Simulation summary

Q: What does r2SCAN give for C on O's site next to Ta on Zr's site in monoclinic ZrO2 (P21/c) (charge -1, on the O site with 4 Zr at 2.15 to 2.27 Å) (remark: such values missed their lab check, which had only other elements)?
A: The initial-state ΔBE(Zr 3d) vs. defect-free crystal (single atom at r = 2.6 Å from defect center) is -0.73 eV, the initial-state ΔBE(Zr 3d) vs. defect-free crystal (single atom at r = 2.7 Å from defect center) is -0.69 eV, the initial-state ΔBE(Zr 3d) vs. defect-free crystal (single atom at r = 3.0 Å from defect center) is -0.55 eV and the initial-state ΔBE(Zr 3d) vs. defect-free crystal (single atom at r = 5.3 Å from defect center) is -0.24 eV.

Task: estimate the r2SCAN result for the Mg_Hf-Sc_Hf associate in HfO4Zr (Pc) (polar orthorhombic phase, alternating Hf/Zr (001) layers, charge state -1) (remark: such values missed their lab check, which had only other elements).
Answer: initial-state ΔBE(Zr 3d) vs. defect-free crystal (single atom at r = 2.9 Å from defect center) -0.38 eV and initial-state ΔBE(Zr 3d) vs. defect-free crystal (single atom at r = 4.7 Å from defect center) -0.23 eV